Simulation summary

Calculations on ReMn3As4 (space group Pm) with r2SCAN meta-GGA yield a mass per unit volume of 8.05 g/cm^3, a formation energy with respect to competing phases of 77 meV per atom, a cohesive energy Ec of 3.87 eV per atom and a D(EF) of 0.27 per eV per atom. With r2SCAN meta-GGA, we obtain for La4ON2 (space group R-3m) a mass per unit volume of 6.64 g/cm^3, a formation energy with respect to competing phases of 29 meV per atom, a cohesive energy Ec of 5.80 eV per atom and a D(EF) of 0.37 per eV per atom. Calculations on Cd5Se4S (space group I-4) with r2SCAN meta-GGA yield a mass per unit volume of 5.39 g/cm^3, a formation energy with respect to competing phases of 3 meV per atom and a cohesive energy Ec of 2.61 eV per atom. With r2SCAN meta-GGA, we obtain for Ag3InGa2Se6 (space group I-4) a mass per unit volume of 5.62 g/cm^3, a formation energy with respect to competing phases of 1 meV per atom and a cohesive energy Ec of 3.19 eV per atom.